Calculated properties

DFT (r2SCAN) predicts that BaCuZn₄ (C2/m, #12) has a nearest neighbours (Cu–Zn) of 2.43 Å, a nearest neighbours (Zn–Zn) of 2.48 Å and a nearest neighbours (Ba–Zn) of 3.29 Å.
r2SCAN+rVV10 predicts that RaTe₃ (P4̄2₁m, #113) has a nearest neighbours (Te–Te) of 2.80 Å and a nearest neighbours (Ra–Te) of 3.68 Å.
DFT (r2SCAN) predicts that Ba₈PdZn₂ (C2/m, #12) has a nearest neighbours (Ba–Pd) of 3.35 Å and a nearest neighbours (Ba–Zn) of 3.36 Å.
DFT (r2SCAN) gives LaAu₅In (I4̄m2, #119) a nearest neighbours (Au–In) of 2.74 Å, a nearest neighbours (Au–Au) of 2.81 Å and a nearest neighbours (La–Au) of 3.14 Å.
DFT (r2SCAN) gives YNi2Si (P63/mmc) a nearest neighbours (Ni–Si) of 2.34 Å and a nearest neighbours (Y–Ni) of 2.80 Å.
r2SCAN+rVV10 predicts that TlSn₂Te₃ (Immm, #71) has a nearest neighbours (Sn–Te) of 3.09 Å and a nearest neighbours (Tl–Te) of 3.13 Å.
DFT (r2SCAN) gives Y7Ru2Bi2 (Imm2) a nearest neighbours (Y–Ru) of 2.83 Å and a nearest neighbours (Y–Bi) of 3.13 Å.
r2SCAN+rVV10 gives LuTeAt (Pmmn, #59) a nearest neighbours (Lu–Te) of 3.00 Å and a nearest neighbours (Lu–At) of 3.07 Å.
DFT (r2SCAN) predicts that SrCa₃Ag₄ (Pmm2, #25) has a nearest neighbours (Ag–Ag) of 2.85 Å, a nearest neighbours (Ca–Ag) of 3.16 Å and a nearest neighbours (Sr–Ag) of 3.27 Å.
DFT (r2SCAN) gives Mg2IrGe (P63/mmc) a nearest neighbours (Ir–Ge) of 2.47 Å and a nearest neighbours (Mg–Mg) of 2.85 Å.
DFT (r2SCAN) gives Sr₃In₄Ge₂ (C2/m, #12) a nearest neighbours (In–Ge) of 2.80 Å, a nearest neighbours (Sr–Ge) of 3.22 Å and a nearest neighbours (Sr–In) of 3.22 Å.
DFT (r2SCAN) predicts that CrPt₈Cu₂ (C2/m, #12) has a nearest neighbours (Pt–Cu) of 2.66 Å, a nearest neighbours (Pt–Pt) of 2.69 Å and a nearest neighbours (Cr–Pt) of 2.70 Å.
DFT (r2SCAN) predicts that Hf2Zr8MnSb5 (I422) has a nearest neighbours (Hf–Hf) of 2.79 Å, a nearest neighbours (Mn–Sb) of 2.79 Å, a nearest neighbours (Hf–Sb) of 2.91 Å and a nearest neighbours (Zr–Mn) of 2.92 Å.
DFT (r2SCAN) gives BaLu2Si3O10 (P21/m) a nearest neighbours (Si–O) of 1.60 Å, a nearest neighbours (Lu–O) of 2.16 Å and a nearest neighbours (Ba–O) of 2.70 Å.
DFT (r2SCAN) predicts that Nb₂MoZn (P4/mmm, #123) has a nearest neighbours (Nb–Mo) of 2.77 Å and a nearest neighbours (Nb–Zn) of 2.79 Å.
DFT (r2SCAN) predicts that Sr₂ZrPt₇Ge₃ (I4̄m2, #119) has a nearest neighbours (Pt–Ge) of 2.47 Å, a nearest neighbours (Pt–Pt) of 2.85 Å, a nearest neighbours (Zr–Pt) of 2.85 Å and a nearest neighbours (Sr–Pt) of 3.12 Å.